With MACE-MPA-0 (machine-learned potential), we obtain for Ag1 Cl6 Cu1 Na4 [Cmmm] an elastic Debye temperature of 232.8 K. With rev-vdW-DF2, we obtain for the point defect Ta_Zr (site 1 of 2) in S8 Sn1 Zr4 [R-3m] (1/8 substitution) a density of states within about 0.4 eV of the Fermi level of 0.418 states/eV per atom.